{"formula": "gas-phase reaction HfI4 + Si(OH)3(Si(OH)3) → Hf(Si(OH)3)I3 + SiI(OH)3", "case": "second reactant: a molecular model of an oxygen vacancy, which is an Si-Si bond; surface modeled: silica", "xc": "ωB97X-D3(BJ)", "remark": "the new group bends back onto the metal, which a surface may not allow", "Hf-Si distance (new bond in the first product) [Å]": 2.62, "Hf-Si Mayer bond order (new bond in the first product)": 0.86, "Hirshfeld charge on the Hf in the first product [e]": 0.40}
{"formula": "gaseous Hf(SiMe3)Cl3⁻", "case": "doublet, anion of: trichloro(trimethylsilyl)hafnium", "xc": "ωB97X-D3(BJ)", "Hf-Si distance [Å]": 2.698, "shortest Hf-Cl distance (center to ligand) [Å]": 2.412, "longest Hf-Cl distance (center to ligand) [Å]": 2.421, "smallest Cl-Hf-Cl angle [degrees]": 105, "largest Cl-Hf-Cl angle [degrees]": 136, "smallest Cl-Hf-Si angle [degrees]": 92}
{"formula": "the gas-phase reaction Hf(CH3)2Cp2 + SiH(OSiH3)3 → Hf(Si(OSiH3)3)(CH3)Cp2 + CH4", "case": "second reactant: a molecular model of a hydride; surface modeled: silica", "xc": "ωB97X-D3(BJ)", "Hf-Si distance (new bond in the first product) [Å]": 2.68, "Hf-Si Mayer bond order (new bond in the first product)": 0.83, "Hirshfeld charge on the Hf in the first product [e]": 0.45, "H-C distance (new bond in the second product) [Å]": 1.10, "H-C Mayer bond order (new bond in the second product)": 1.00}